First-principles data

hafnium germanate(0 0 1) surface (I4₁/a, #88), 7.9 Å film by PBE => electron affinity (EA) 4.03 eV
zinc silicon nitride(11-20) surface (P3m1, #156), 6.1 Å film by r²SCAN => electron affinity (EA) 3.83 eV
monoclinic AlGaO₃(0 0 1) surface (C2/m, #12), 11.0 Å film by SCAN => electron affinity (EA) 5.01 eV
MoS2, sheet by HSE06@PBE => electron affinity (EA) 3.91 eV
AlInZnO₄(11-20) surface (R3m, #160), 8.2 Å film by WC => electron affinity (EA) 4.38 eV
Ge (Ia-3), (110) surface, 7.3 Å film, hydrogen-capped by LDA => electron affinity (EA) 4.00 eV
InSbSe₃, freestanding sheet by r2SCAN+D3(BJ) (remark: doubtful) => electron affinity (EA) 5.05 eV
bismuth bromide (C2/m, #12), freestanding sheet, 2 layers by PBEsol+D3(BJ) => electron affinity (EA) 4.30 eV